{"compound": "clean Ru(0001) surface after addition of 7.9 O/nm²", "system": "recoil ejection of Ru from the surface, Ru launched straight out along the surface normal, E_recoil = 11.2 eV, 9×Ru-Ru + 2×Ru-O bonds, 1.16 Å under the highest atom, A = 0.76 nm², T = 0 K, one run", "method": "r2SCAN molecular dynamics", "atomic-sphere-projected spin magnetic moment of the ruthenium at 13.16 fs into the trajectory [μB]": 0.00, "atomic-sphere-projected spin magnetic moment of the ruthenium at 24.64 fs into the trajectory [μB]": 2.10, "atomic-sphere-projected spin magnetic moment of the ruthenium at 39.64 fs into the trajectory [μB]": 2.87, "atomic-sphere-projected spin magnetic moment of the ruthenium at 53.09 fs into the trajectory [μB]": 2.96, "atomic-sphere-projected spin magnetic moment of the ruthenium at 70.82 fs into the trajectory [μB]": 2.93, "atomic-sphere-projected spin magnetic moment of the ruthenium at 91.82 fs into the trajectory [μB]": 2.83}